{"formula": "α-cristobalite SiO2(101) surface with 4.9 single silanol groups per nm²", "case": "Sb atom (in C4H10O2Sb; bonded to 2 O, and to O of the surface) of the adsorbed product of the step O-H* + Sb(OEt)3 → O-Sb(OEt)2* + EtOH, surface coverage 0.61 nm⁻²", "xc": "r2SCAN on r2SCAN+rVV10 geometries", "remark": "the product may have lower forms", "ground-state partial charge on Sb from Bader analysis [e]": 1.94}
{"formula": "Sb atom inserted into amorphous Ni55W45", "case": "geometry-optimized from the largest cavities, site average", "xc": "r2SCAN", "remark": "a learned potential made the glass", "q_Bader(Sb) at the lowest-barrier saddle point [e]": -0.06, "Bader volume of Sb at the saddle point of the lowest-barrier hop [Å3]": 17.8, "magnetic moment of Sb at the saddle point of the lowest-barrier hop [μB]": 0, "NN distance of Sb (saddle point, lowest-barrier hop) [angstrom]": 2.40}
{"formula": "AlIr", "sg": "Pm-3m, #221", "case": "vacancy-mediated migration of antimony, Ir-site substitutional–vacancy pair, vacancy also on the Ir site", "xc": "r2SCAN", "QTAIM (Bader) net atomic charge of Sb at the saddle point [e]": -0.27, "m_Sb at the TS [μB]": 0, "relaxation volume at the saddle point [Å3]": 16.2, "minimum Sb-Ir distance at the transition state [angstrom]": 2.66, "minimum Sb-Al distance at the transition state [angstrom]": 2.68}